Computed values

cubic Nb in Im-3m, point defect S(i) by RPBE (remark: not checked against measurements) => ΔE_f relative to the most stable S site 0.00 eV
gaseous SiFCl3 by PBE0-D3(BJ) => Si-F bond distance, center to ligand 1.575 angstrom, Si-Cl bond distance, center to ligand 2.014 angstrom, IAO charge on the central Si 1.40 e, net atomic charge of the central silicon atom by Bader partitioning 3.07 e
atomic Ni adsorbed on Al/Ni-terminated NiAl(110) precovered with 7.5 AlCl per nm², 0.94 nm² cell by optB88-vdW//rev-vdW-DF2 (remark: the same calculation in rev-vdW-DF2 missed its lab check on clean surfaces) => formation energy, Ni(s) reference -0.56 eV, shift in adsorption energy vs. the clean surface (positive if weaker) -1.48 eV
intact O2 molecule in the interstitial space of amorphous In–Ga–Zn oxide (In/Ga/Zn = 4/2/3) by HSE06 hybrid DFT (remark: a learned potential made the glass; not checked against measurements, and a related check on crystals missed) => (-1/-2) transition level SD over void-adjacent sites 0.31 eV, (0/-2) transition level SD over void-adjacent sites 0.27 eV, (0/-1) transition level SD over void-adjacent sites 0.21 eV
gas-phase reaction Ir(Me-amd)(C2H4)2 → Ir(C2H4)2 + Me-amd, Me-amd: N,N'-dimethylacetamidinato by PBE0-D3(BJ) => shortest Ir-N distance to the leaving group in the reactant geometry 2.064 angstrom, largest Ir-N separation between the centre and the leaving ligand in the reactant 2.071 angstrom, total WMBO to the leaving ligand 0.88, Bader charge of the leaving ligand in the reactant -0.42 e, bond snapping energy (electronic, unrelaxed fragments) 509 kJ/mol
amorphous Al2O3 with 7.2 OH per nm², carrying the product of O-H* + Ru(PhEt)(Et-chd) → O-Ru(PhEt)(Et-chd·H)*, reaction Ru(PhEt)(Et-chd·H)* + H2 → RuH(PhEt)* + Et-chd·H2, 1.11 nm² cell by ωB97M-V//r2SCAN+rVV10 (remark: not checked against measurements; one patch of a glass that a learned potential made; the slab has a lower form) => reaction energy with the products still adsorbed, referenced to the separated reactants -1.28 eV, reaction energy including product desorption, relative to the separated reactants -1.25 eV, energy required to desorb the gaseous product 0.02 eV
clean Cu(111), reaction HfCp(NMe2)3 → Hf(C5H5)(NMe2)2* + NMe2* (HfCp(NMe2)3 = (cyclopentadienyl)tris(dimethylamido)hafnium) at a full inhibitor layer of diethyl sulfide (bound by Et2S → C4H9S* + ½ H2; 2.7 per nm²), supercell area 1.48 nm², p_gas = 10 Pa by transition-state theory on r2SCAN+rVV10 (remark: not checked against measurements; the inhibitors move aside, over an unknown barrier; with estimated vibrations) => log10 of the prefactor of the reaction from the adsorbed state in s⁻¹ at 250 °C 9.8, log10(k/s⁻¹) from the adsorbed state at 250 °C -13.5
N2H4* → 2 NH2* on NH-precovered Ru(0001) (9.8 NH/nm²), lateral cell area: 1.02 nm² by optB88-vdW//rev-vdW-DF2 (remark: the same calculation in rev-vdW-DF2 missed its lab check on clean surfaces' barriers; the layer rearranges into a higher form than its reference, and a lower one may exist; the barrier may be too high, as the path starts above the reactants' lowest state) => forward barrier E_a,fwd, referenced to the adsorbed reactant 0.53 eV, reverse activation energy relative to the separately adsorbed products 1.56 eV
amorphous HfO2 with 6.7 OH groups/nm², C atom (bonded to 2 H and 2 C; one of 2 alike) of intact adsorbed BuNH2, coverage 0.84 × 10¹⁴ cm⁻² by PBEsol ΔSCF on r2SCAN+rVV10 geometries (remark: not checked against measurements; one small patch, and a learned potential made the glass) => core-level C 1s binding-energy shift (relative to C bonded to 2 H and 2 C in gaseous BuNH2, 1.52 and 1.53 Å from its heavy neighbours) -0.83 eV
GaEt3 adsorbed on bare α-quartz SiO2(0001), closed by siloxane bridges, molecular adsorbate, areal density 0.70 nm⁻² by r2SCAN+rVV10 => min. nonbonded d(Ga···O), Ga in adsorbate, O in surface 2.87 angstrom
SiCl_ads + H_ads -> HCl_ads + Si_ads on NbSi2(10-12) (Si-terminated) by optB88-vdW//rev-vdW-DF2 (remark: not checked against measurements) => surface reaction energy ΔE, each adsorbate in its own cell 1.46 eV
Ni(O2CH)⁺ + O2CH + 2e⁻ channel in electron ionization of gas-phase Ni(O2CH)2 by r2SCAN-D4//ωB97X-D3(BJ) (remark: not checked against measurements; a ground state's spin is unsure) => 0 K thermochemical threshold energy 12.34 eV
Ag in Fm-3m, Ni on Ag's site next to a vacancy of Ag, in the lowest form on its migration path by RPBE (remark: a rival form or path lies close; the same calculation in PBEsol missed its lab check) => isotropic elastic dipole (positive for lattice expansion) -5.8 eV
bare Ru(0001) versus methylated amorphous SiO2 (a model of SiOCH), with 2.8 Si-CH3 and 1.4 OH per nm², initial uptake of RuO4 after the inhibitor bis(dimethylamino)dimethylsilane (100 Pa; a full layer wherever it stays), precursor at 10 Pa by transition-state theory on r2SCAN+rVV10 (no better than guessing on published processes) (remark: this method missed its lab check on sticking probabilities; first steps on ideal surfaces, not a film's selectivity; one patch of a glass that a learned potential made; the slab may have a lower form; this approach missed its lab check on selectivity; uptake on Ru(0001) is rough; uptake on SiOCH may be too low) => base-10 logarithm of the uptake rate on Ru(0001) relative to SiOCH at 150 °C 1.0
interstitial oxygen just below the silicon-terminated (111) surface of C54-phase TiSi2, axes a < b < c, 1.5 O atoms/nm², most stable site 2.15 to 4.3 Å deep by BEEF-vdW on rescaled rev-vdW-DF2 geometries (remark: the same calculation in rev-vdW-DF2 missed its lab check on pure metals; the clean surface is partly reconstructed) => absorption energy (O referenced to gas-phase H2O − H2, negative = exothermic) 1.02 eV, ΔE relative to on-surface O 2.08 eV
wurtzite GaN in P63mc, B on Ga's site next to a vacancy of Ga, charge -3, C1 symmetry, atom: the defect's B, with 4 N as neighbours by r2SCAN meta-GGA (remark: the defect has a further local mode, which wasn't calculated; further local modes may be missing) => on-site IFC along the stiffest principal axis (rest of the lattice fixed) 23.9 eV/Å², middle eigenvalue of the on-site force-constant matrix with all other atoms held fixed 13.2 eV/Å², on-site force constant along the softest direction (all other atoms fixed) 11.4 eV/Å²
TiN(111) with a full monolayer of O at the next-layer N lattice sites and 1/3 ML H bonded to O, Mo(CO)6 adsorbed, slab cell with a surface area of 0.93 nm² by transition-state theory on rev-vdW-DF2//r2SCAN+rVV10 (remark: not checked against measurements) => log10 of the rate constant for non-dissociative desorption in s⁻¹ at 150 °C 12.8
clean W(110), reaction [C4H10O3P]* + Mo(CO)6 → [C4H10O3P]Mo(CO)5* + CO at a full inhibitor layer of butylphosphonic acid (bound by BuPO3H2 → PC4H10O3* + ½ H2; 5.4 per nm²), less one molecule per cell,, slab cell with a surface area of 1.48 nm² by rev-vdW-DF2//r2SCAN+rVV10 (remark: not checked against measurements; a higher saddle may lie on the way; from a constrained structure, not a true saddle; the reference layer relaxed to a lower form) => transition-state energy referenced to the reactants at infinite separation 1.54 eV, barrier height measured from the adsorbed state 1.98 eV
third intermediate in the aqueous cleavage of the Si-Si bond of SiF3-Si(SiH3)3 (a cluster model of silicon) by OH⁻, 3 further explicit waters, etchant at 1 mol/L, associative path; at this point: with the bond broken and a new group on the center by B3LYP-D4/C-PCM => d(Si–Si) for the bond to the leaving group 4.696 angstrom, Si–O distance to the incoming group 1.557 angstrom, angle θ between the newly formed bond and the bond to the leaving group (LG) 64 deg
T-phase (P4mm) PbZr0.5Ti0.5O3 (001) layer between two grounded Cu (001) contacts, 17 cation planes thick, ending in PbO, ordered alloy, fcc Cu strained to fit the film, single domain, planes counted from the interface that the polarization points away from by r2SCAN+rVV10 (remark: not checked against measurements; an interface reacted) => cation ⟨q_Bader⟩ in cation layer 13 1.40 e, cation ⟨q_Bader⟩ in cation layer 14 2.46 e, cation ⟨q_Bader⟩ in cation layer 15 1.40 e, cation ⟨q_Bader⟩ in cation layer 16 2.47 e, cation ⟨q_Bader⟩ in cation layer 17 0.95 e
free-standing (010)-cut slab of Pbca TiO2 (brookite) containing 6 layers of metal atoms, indices defined for lattice constants 9.2, 5.4, 5.1 Å, nothing adsorbed by r2SCAN+rVV10 (remark: not checked against measurements; the k-mesh can miss a band edge) => χ (bulk CBM, two-surface average) 4.72 eV
amorphous InGaZnO4 of low density (4.75 g/cm³), O atom (bonded to 1 In and 2 Ga; 3.36 Å from the defect) at interstitial H (charge +1; as a hydroxyl; nearest metals Ga at 2.4 Å, In at 2.7 Å, Ga at 3.3 Å, Zn at 3.5 Å and Ga at 3.7 Å) by LAK on r2SCAN geometries (remark: such values missed their lab check; a learned potential made the glass) => ¹⁷O NMR quadrupolar coupling parameter C_Q 5.37 MHz
interstitial H in amorphous In-Ga-Zn oxide (In:Ga:Zn = 2:2:1), 168-atom sample no. 3, Fermi level at the conduction band minimum, against ½H2 by HSE06 (relaxed in HSE06) (remark: a learned potential made the glass; the activation energy is too high, to judge by measurements) => E_f + E_m (lowest formation energy, long-range migration barrier), q = +1 0.32 eV
gas-phase dissociative electron attachment e⁻ + GeMeF2 → GeF2⁻ + CH3 by CCSD(T)//ωB97X-D3(BJ) (remark: not checked against measurements) => 0 K thermochemical threshold energy 0.27 eV
gas-phase reaction BaEt2 → BaHEt + C2H4 by r2SCAN-D4//PBE0-D3(BJ) (remark: not checked against measurements; the saddle lies below the separated products) => single-step barrier height in enthalpy at 298 K 75.6 kJ/mol
oxygen vacancy near the HfO2/Si(001) interface, 2.7 Å into the amorphous HfO2 from interface 1, the upper (001) face of Si against HfO2, at a site bonded to 3 Hf, Fermi level at the VBM of Si, against O2 molecules by HISS (remark: one site in one model; not checked against measurements) => formation energy (q = +1) 5.17 eV, formation energy (q = 0) 6.72 eV
4-atom molybdenum cluster on an unsupported MoS2 monolayer with one out of 16 upper-layer S atoms missing, best structure from the search, no reaction with the substrate by rev-vdW-DF2 (remark: the same calculation in r2SCAN+rVV10 missed its lab check; rests on an intact structure that is metastable against reacting with the surface) => ΔE per atom relative to bulk metal 2.25 eV, E_bind per atom, free-atom reference (positive = stable) 4.51 eV
AlN(0001) with a mixed 3:1 NH2:NH3 termination, one group on every top Al atom, butanal adsorbed, slab cell with a surface area of 1.00 nm² by ωB97M-V//r2SCAN+rVV10 (remark: not checked against measurements; a lower, reacted state exists; the polar slab has an unscreened field) => molecular adsorption energy, E(surface + molecule) − E(surface) − E(molecule) -0.55 eV
Rh, point defect Ag(Rh) by DFT (PBEsol) (remark: this method missed its lab check) => isotropic elastic dipole (positive for lattice expansion) 5.2 eV
H-terminated Si(100)-(2×1), one H per surface dimer atom, reaction Si(nPr)(OMe)3 → Si(nPr)(OMe)2* + OMe* (opening one of the surface's Si-Si bonds; Si(nPr)(OMe)3 = trimethoxy(propyl)silane), slab cell with a surface area of 1.18 nm² by r2SCAN+rVV10 (remark: not checked against measurements) => reaction energy with the products still adsorbed, referenced to the separated reactants 0.07 eV
orthorhombic W3NiB3 in Cmcm, crystal structure from r²SCAN, cell edges a, b, c in order of increasing length by HSE06 hybrid DFT => ⟨v_F⟩ 6.44 ×10⁵ m/s
V_O in a-Ga-Zn-O (Ga:Zn = 2:1), structure 8, 168 atoms per cell, E_F = E_C, μ = ½E(O2) by HSE06 hybrid DFT (remark: a learned potential made the glass; not checked against measurements) => minimum formation energy among the sites for charge 0 2.57 eV